[HSE] Ti₃CO₈ (P1): E_f = -2.57 eV/atom
[DFT-LDA] PbGe2Si3N8 (R-3m): E_f = -0.49 eV/atom
[SCAN] CaLaS2 (R-3m) (remark: doubtful: it includes the strain energy of another functional's geometry): E_f = -2.42 eV/atom
[revTPSS] Ag₂CdTiTe₄ (I4̄2m) (remark: doubtful: it includes the strain energy of another functional's geometry): E_f = -0.20 eV/atom
[GGA-PBEsol] CdAg (P4/nmm): E_f = -0.04 eV/atom [experiment: CdAg (Pm-3m): formation enthalpy -10.9 kJ/mol (298 K)]
[GGA-PBEsol] Ag₂GaAlO₄ (P3̄m1): E_f = -1.69 eV/atom
[GGA-PBEsol] CaAl3 (Fm-3m): E_f = 0.00 eV/atom
[GGA-PBEsol] CuTe2S (Cm): E_f = -0.02 eV/atom
[GGA-PBEsol] HfSnS2Se2 (C2/m) (remark: doubtful: it includes the strain energy of another functional's geometry): E_f = -0.88 eV/atom
[vdW-DF-C09] LaYH4 (P4/nmm), 2 + 2 superlattice: E_f = -0.80 eV/atom
[AM05] CsBeBr3 (C2/m) (remark: doubtful: it includes the strain energy of another functional's geometry): E_f = -1.42 eV/atom
[r²SCAN] Sc₄La₃BiO₁₂ (P1): E_f = -3.50 eV/atom
[PBEsol+D3(BJ)] Mg₃ZnS₂Te₂ (Pmm2) (remark: doubtful: it includes the strain energy of another functional's geometry): E_f = -0.93 eV/atom
[rVV10] CdTlF₆ (P1̄) (remark: doubtful: it relaxed to a cell whose proportions differ from the given one's by over 8%): E_f = -1.71 eV/atom
[r2SCAN+rVV10] NbMo₂ (Cmcm) (remark: doubtful: it includes the strain energy of another functional's geometry): E_f = -0.12 eV/atom
[r²SCAN] Rb₅KSOTe (P4mm): E_f = -1.10 eV/atom